{"formula": "triclinic CoAuF6", "sg": "P-1", "case": "isolated sheet, 2 ML", "xc": "r2SCAN", "ionization energy [eV]": 8.73}
{"formula": "orthorhombic Al2AgCuCo", "sg": "Cmcm", "xc": "PBEsol", "volume [Å3/atom]": 14.0}
{"formula": "Ag3Cu", "sg": "R-3m", "case": "(11-20) surface, 4.2 Å film", "xc": "PBEsol", "vacuum work function [eV]": 4.37}
{"formula": "monoclinic SnTe5", "sg": "P2/m", "case": "(100) surface, slab thickness = 11.0 Å", "xc": "optB86b-vdW", "remark": "doubtful: it includes the strain energy of another functional's geometry", "E_surf [J m⁻²]": 0.44}
{"formula": "hexagonal MoNbN2", "sg": "P-6m2", "case": "neutral vacancy on the N sublattice, 36-site supercell", "xc": "r²SCAN+SOC", "density of electronic states g(E) within roughly 0.4 eV on either side of the Fermi level [states/eV per atom]": 0.357}
{"formula": "orthorhombic AlInB2P4", "sg": "Pmm2", "xc": "LDA", "calculated width of the largest electronic gap close to E_F [eV]": 0.380, "calculated gap between the highest occupied and lowest unoccupied levels [eV]": 0.380}
{"formula": "Ga2Nb2Ti", "case": "thin film exposing the (100) face, slab thickness of about 14 Å, indexed in the ordered cell, Ga atoms nearest the surface replaced with Al", "xc": "r2SCAN", "density of electronic states g(E) within roughly 0.2 eV on either side of the Fermi level [states/eV per atom]": 0.568, "spin polarisation in the vicinity of the Fermi level [%]": -1.55, "highest spin magnetic moment among all atomic sites [Bohr magnetons]": 0.656}
{"formula": "rhombohedral SrBaCl4", "sg": "R-3m", "case": "O replacing Cl (10-fold site), 1 in every 16 substituted", "xc": "PBEsol+SOC", "net spin magnetisation per cell [Bohr magnetons]": 1, "highest spin magnetic moment among all atomic sites [Bohr magnetons]": 0.715, "largest orbital moment magnitude on any atom [Bohr magnetons]": 0.006}
{"formula": "orthorhombic Bi2Rh2Y", "sg": "Pmmn", "case": "(010) surface, slab thickness = 4.7 Å", "xc": "TM", "vacuum work function [eV]": 3.53}
{"formula": "rhombohedral Hf4C3", "sg": "R-3m", "xc": "MACE-MPA-0 (machine-learned potential)", "volume [Å3/atom]": 14.3}
{"formula": "cubic SnCuCoSc", "sg": "F-43m", "case": "neutral vacancy on the Co sublattice, 32-site supercell", "xc": "TPSS", "density of electronic states g(E) within roughly 0.4 eV on either side of the Fermi level [states/eV per atom]": 0.696}
{"formula": "monoclinic Ga2TeS", "sg": "P2/m", "xc": "LDA", "volume [Å3/atom]": 24.8}
{"formula": "chalcopyrite MgSiAs2", "sg": "I-42d", "case": "Y substituting for Mg, 1 in 16", "xc": "PBEsol", "remark": "doubtful", "net spin magnetisation per cell [Bohr magnetons]": 0.495, "highest spin magnetic moment among all atomic sites [Bohr magnetons]": 0.095}
{"formula": "Ni7Cu3", "sg": "C2/m", "xc": "EAM (force field)", "volume [Å3/atom]": 11.2}
{"formula": "hexagonal In3Hf5", "sg": "P6_3/mcm", "case": "W replacing Hf (8-fold site), 1 in every 20 substituted", "xc": "HSE06", "remark": "doubtful: it includes the strain energy of another functional's geometry", "energy of substitution [eV]": 0.85}
{"formula": "Ca2Pd3Ag", "sg": "R-3m", "case": "neutral Ag vacancy, 24-atom cell, from the pure elements", "xc": "LAK", "remark": "doubtful: it includes the strain energy of another functional's geometry", "formation energy E_f [eV]": 0.67}
{"formula": "orthorhombic silver aluminium sulfide (AgAlS2)", "sg": "Pna2_1", "case": "(010) surface, slab thickness = 7.9 Å", "xc": "HSE06", "E_surf [J m⁻²]": 0.47}
{"formula": "hexagonal W4C3Si", "sg": "P6_3/mmc", "xc": "mBEEF", "density of electronic states g(E) within roughly 0.4 eV on either side of the Fermi level [states/eV per atom]": 0.470}
{"formula": "Co4Zn", "sg": "I4/m", "case": "(110) surface, 11.8 Å film", "xc": "PBEsol", "density of electronic states g(E) within roughly 0.2 eV on either side of the Fermi level [states/eV per atom]": 1.204, "spin polarisation in the vicinity of the Fermi level [%]": -71.27, "highest spin magnetic moment among all atomic sites [Bohr magnetons]": 1.855}
{"formula": "tetragonal yttrium oxytungstate (Y2WO6)", "sg": "P4_2/mnm", "case": "Nb replacing W, 1 in every 4 substituted", "xc": "HSE06", "calculated width of the largest electronic gap close to E_F [eV]": 3.718, "calculated gap between the highest occupied and lowest unoccupied levels [eV]": 0.319, "net spin magnetisation per cell [Bohr magnetons]": 1, "highest spin magnetic moment among all atomic sites [Bohr magnetons]": 0.224}
{"formula": "rhombohedral Co4Rh3", "sg": "R3m", "xc": "MACE-MPA-0 (machine-learned potential)", "remark": "without LO-TO splitting", "ω_max(Γ) [1/cm]": 240}
{"formula": "cubic GaCoFeSi", "sg": "F-43m", "case": "(110) surface, slab thickness = 5.9 Å", "xc": "PBEsol", "average nearest-neighbor distance ⟨d_NN⟩ [Å]": 2.376, "film thickness (nucleus to nucleus) [Å]": 4.629, "separation of the closest pair of atoms [Å]": 2.339}
{"formula": "tetragonal AlZn2Ag9", "sg": "P4/mmm", "case": "neutral Ag-on-Zn antisite, 24-site supercell", "xc": "r2SCAN", "average outward displacement of the defect's nearest neighbors [Å]": 0.022, "largest displacement magnitude among host-lattice atoms [Å]": 0.037}
{"formula": "monoclinic In2Ag4Cu2Au", "sg": "Cm", "xc": "PET-OMat-S (machine-learned potential)", "bulk modulus B [GPa]": 90}
{"formula": "monoclinic Ge4Sn4SeS3Te4", "sg": "Pm", "xc": "r2SCAN", "calculated E_gap [eV]": 0.22}
{"formula": "Hf4NiAl", "sg": "P4/mcc", "case": "(101) surface, 6.1 Å film", "xc": "SOGGA", "remark": "doubtful: it includes the strain energy of another functional's geometry", "E_surf [J m⁻²]": 2.13}
{"formula": "tetragonal cesium silver bismuth bromide (Cs2AgBiBr6)", "sg": "I4/mmm", "case": "Te replacing Br, 1 in every 18 substituted", "xc": "r2SCAN", "lattice parameter a [Å]": 8.042, "c lattice constant [Å]": 11.44, "mean dopant–neighbour distance over the 2 closest atoms [Å]": 2.872, "volume change per atom [%]": 1.496}
{"formula": "tetragonal BiGaNi5", "sg": "P4/mmm", "case": "Sn replacing Bi, 1 in every 4 substituted", "xc": "r²SCAN+SOC", "density of electronic states g(E) within roughly 0.4 eV on either side of the Fermi level [states/eV per atom]": 0.719}
{"formula": "trigonal RhRu4", "sg": "P-3m1", "case": "(0001) surface, slab thickness = 21.3 Å", "xc": "PBEsol", "vacuum work function [eV]": 5.21}
{"formula": "iron tetraphosphide (FeP4)", "case": "thin film exposing the (110) face, ca. 9 Å thick, outermost phosphorus exchanged for antimony", "xc": "mBEEF", "calculated smallest direct gap [eV]": 0.980}
{"formula": "monoclinic Ca5SrSe6", "sg": "C2/m", "case": "Cl replacing Se (site 1 of 2), 1 in every 18 substituted", "xc": "HSE06", "remark": "doubtful: it includes the strain energy of another functional's geometry", "energy of substitution [eV]": 1.03}
{"formula": "HfGeO4", "sg": "P21/c", "xc": "r²SCAN+rVV10", "average electron effective mass [m0]": 0.45}